DFT results

BiMoO4 [P2/c]
functional: r2SCAN meta-GGA
formation energy: -1.8 eV atom⁻¹

Zn16Ti16O47S [P1]
functional: r²SCANh
calculated bandgap: 3.4 eV

Au4Sc5Tl [R-3m]
functional: r2SCAN meta-GGA
net spin moment: 0.0 μB per atom

NiSe7Ta2 [C2/m]
functional: r²SCAN+rVV10
bulk modulus K: 39 GPa

Cd2NTa3 [P4132]
functional: r2SCAN meta-GGA
modulus of elasticity in shear: 113 GPa
Young's modulus of elasticity: 286 GPa

Ir2BeGa [Fm-3m], interstitial C
functional: r2SCAN meta-GGA
interstitial carbon binding energy: -3.17 eV
excess volume of the cell with one added C atom over the pristine cell: 8.1 Å³
change in the cell's net magnetic moment due to a single carbon interstitial: 0.00 μB

Be2Ge2AsP3 [C2]
functional: a search for surface states (r²SCAN+rVV10)
remark: may differ on a face or cut of like energy
calculated extent of unoccupied surface states into the band gap: 0.45 eV
calculated intrusion of filled surface bands into the bulk gap: 0.00 eV
calculated part of the energy gap E_g taken up by surface states: 0.45 eV

ordered Hf0.25Zr0.75(11-21) slab [P63/mmc]
functional: r2SCAN meta-GGA
work function Φ: 3.6 eV

FeVSbO6 [P42nm]
functional: r²SCAN+U
bulk modulus K: 226 GPa

Ni3Zn [Pm-3m], neutral Ni-site vacancy
functional: r2SCAN meta-GGA
net moment change per monovacancy (ΔM_vac): -0.34 μB

CdGdIn2 [Cmcm]
functional: r2SCAN meta-GGA
calculated bandgap: 0.0 eV

AuI7Pb2 [P-1]
functional: r²SCAN+rVV10
modulus of elasticity in shear: 9 GPa
Young's modulus of elasticity: 23 GPa

6R-CaSi2(10-14) slab
functional: r2SCAN meta-GGA
surface formation energy: 0.9 J m-2

Ca4O9Ta2 [P-3c1]
functional: r2SCAN meta-GGA
optical dielectric constant calculated with r2SCAN: 3.64

HfSiV(110) slab [P4/nmm]
functional: r2SCAN meta-GGA
work function Φ: 4.0 eV

Bi3Al5O12 [Ia-3d], Pt on Bi's site
functional: r²SCAN, against HSE06's band edges
donor transition level below the conduction band minimum: 3.53 eV
acceptor charge transition level referenced to the VBM: 1.05 eV
ionization energy of the deepest defect level, measured from the nearer band edge: 1.41 eV

AgO16Sn12Sr3 [P1]
functional: r2SCAN meta-GGA
mass per unit volume: 5.67 g/cm3
E_compound − E_competing phases: 141 meV per atom
crystal binding energy relative to isolated atoms: 4.54 eV atom⁻¹
DOS at E_F: 0.21 per eV per atom

Fe3Pd8 [C2/m]
functional: r2SCAN meta-GGA
net spin moment: 1.1 μB per atom

CuGd3O6 [P-1]
functional: r2SCAN meta-GGA
mass per unit volume: 7.85 g/cm3
E_compound − E_competing phases: 14 meV per atom
crystal binding energy relative to isolated atoms: 6.27 eV atom⁻¹

Ir17La27Mg(001) slab [P1]
functional: r2SCAN meta-GGA
surface formation energy: 0.8 J m-2

Ca2Pd3(021) slab [Cmce]
functional: r2SCAN meta-GGA
work function Φ: 2.5 eV

Hf3N4Sc [P63/mmc], NM calculation
functional: r2SCAN meta-GGA
formation energy: -1.9 eV atom⁻¹

bixbyite In2O3 [Ia-3]
functional: the study of doping limits (r²SCAN, against HSE06's band edges)
n-type doping limit (E_CBM − E_F): -2.18 eV
E_pin(p-type) − E_VBM: 0.94 eV
doping limit (lesser of n-type and p-type): -2.18 eV

Al2SSe2 [Cc]
functional: r²SCAN+rVV10
bulk modulus K: 37 GPa